Computed values

Within PET-MAD-S 1.6 (machine-learned potential), SiC (space group P63/mmc) is found to have an energy relative to wurtzite of 876.5 meV atom⁻¹.

hexagonal aluminium phosphide (space group P-6m2, no. 187) was studied in PET-OMAD-S (machine-learned potential), where its energy relative to wurtzite equals 400.9 meV atom⁻¹.